First-principles data

The point defect Os_Ga in zinc-blende GaAs (charge 0, spin 1/2, about C3v symmetry, nucleus: As with 4 Ga at 2.45 to 2.46 Å, 6.24 Å from the atom with the most spin, mean of 3 alike) was studied in r2SCAN on HSE06 geometries (remark: sensitive to the k-mesh), where its arsenic-75 quadrupolar coupling constant CQ equals 6.57 MHz and its N↑ − N↓ in the atom's Voronoi cell equals 0.021 electrons.